{"compound": "BiSbBr6", "space_group": "R3", "system": "sheet, 3 layers", "method": "optB88-vdW", "ionization potential (IP) [eV]": 7.1}
{"compound": "ZrO₂", "system": "(100)-oriented film, thickness ~8 Å, Se replacing the outermost O atoms", "method": "r2SCAN+rVV10", "remark": "doubtful: the cells may differ in a second way, such as a distortion that only some of them made, so their differences needn't come from the stated change", "ionization potential (IP) [eV]": 6.8}
{"compound": "LuNiP", "space_group": "F-43m", "system": "(110) surface, 8.2 Å film", "method": "DFT (PBEsol)", "ionization potential (IP) [eV]": 3.2}
{"compound": "(100)-oriented SiO₂ surface", "space_group": "P2₁", "system": "13.1-Å-thick slab", "experimental value": "SiO2 (amorphous): ionisation energy = 9.4 eV", "method": "DFT (PBEsol)", "ionization potential (IP) [eV]": 6.5}
{"compound": "(11-20)-oriented MgSiN₂ surface", "space_group": "R-3m", "system": "8.5-Å-thick slab", "method": "DFT-LDA", "ionization potential (IP) [eV]": 5.0}
{"compound": "Ga4AlP5", "space_group": "R3m", "system": "(11-20) surface, 7.7 Å film", "method": "DFT (PBEsol)", "ionization potential (IP) [eV]": 5.4}
{"compound": "thenardite (Na2SO4)", "space_group": "Fddd", "system": "(001) surface, 12.3 Å film", "method": "HSE06@PBE", "ionization potential (IP) [eV]": 8.4}
{"compound": "BiInSb₂Te₆", "space_group": "Cm", "system": "two-dimensional (2D) nanosheet, 1L", "method": "PBE+D3(BJ)", "remark": "doubtful", "ionization potential (IP) [eV]": 4.9}